DFT results

Task: estimate the r2SCAN+rVV10 with HSE06 band edges result for the monoclinic Cu2GeS3(010)/cubic InSb(110) heterointerface.
Answer: valence band step from InSb to Cu2GeS3 -0.477 eV and conduction band step from InSb to Cu2GeS3 0.665 eV

Task: estimate the r2SCAN+rVV10 with HSE06 band edges result for the rhombohedral FeBO3(10-14)/monoclinic La2SiO5(10-1) heterointerface.
Answer: valence band step from La2SiO5 to FeBO3 -0.00363 eV and conduction band step from La2SiO5 to FeBO3 -2.51 eV

Task: estimate the r2SCAN+rVV10 with HSE06 band edges result for the tetragonal Sr2TiO4(110)/orthorhombic MgB4(001) heterointerface.
Answer: valence band step from MgB4 to Sr2TiO4 -3.78 eV and conduction band step from MgB4 to Sr2TiO4 -0.918 eV

Q: What does r2SCAN+rVV10 with HSE06 band edges give for the trigonal Mg3Sb2(0001)/cubic GaAs(111)A heterointerface, fit 3?
A: The valence band step from GaAs to Mg3Sb2 is -0.185 eV and the conduction band step from GaAs to Mg3Sb2 is -0.973 eV.

Experiment gives the interface of CdS with CuInSe2 a valence band offset of 0.8 eV (CuInSe2's edge is the higher, polycrystal, Cu-poor film surface, chemical bath deposited CdS, S/Se intermixing, photoelectron spectroscopy). Experiment gives the interface of CdS with CuInSe2 (chalcopyrite) a conduction band offset of 0.7 eV (in size, single crystal, (011) face, 298 K, CdS deposited at room temperature, non-reactive interface, photoelectron spectroscopy).
Q: What does r2SCAN+rVV10 with HSE06 band edges give for the cubic CdS(110)/tetragonal CuInSe2(110) heterointerface?
A: The valence band step from CuInSe2 to CdS is -1.12 eV and the conduction band step from CuInSe2 to CdS is 0.245 eV.

Q: What does r2SCAN+rVV10 with HSE06 band edges give for the orthorhombic PtF4(100)/rhombohedral LiCoO2(0001) heterointerface?
A: The valence band step from LiCoO2 to PtF4 is -0.0593 eV and the conduction band step from LiCoO2 to PtF4 is -1.01 eV.

Task: estimate the r2SCAN+rVV10 with HSE06 band edges result for the cubic AlSb(110)/monoclinic Y2Si2O7(110) heterointerface.
Answer: valence band step from Y2Si2O7 to AlSb 4.13 eV and conduction band step from Y2Si2O7 to AlSb -0.937 eV

Task: estimate the r2SCAN+rVV10 with HSE06 band edges result for the Nowotny–Juza LiZnP(110)/tetragonal CuInSe2(110) heterointerface.
Answer: valence band step from CuInSe2 to LiZnP 0.235 eV and conduction band step from CuInSe2 to LiZnP 1.35 eV